We ran r2SCAN+rVV10 on TiCl4 adsorbed on a full inhibitor layer of butanethiol (bound by BuSH + OH* → C4H9S* + H2O; 2.7 per nm²) on amorphous TiO2 with 4.1 OH per nm² (1.46 nm² cell) (remark: one patch of a glass that a learned potential made) and found that its d(Ti_mol···S_inh), shortest is 2.63 Å, its minimum Cl(molecule)–Ti(surface) distance is 2.52 Å, its minimum Ti(molecule)–O(surface) distance is 2.07 Å, its z-position of the precursor Ti relative to the top heavy atom of the undisturbed layer is -2.9 Å and its total Bader charge of the adsorbed molecule is -0.16 e.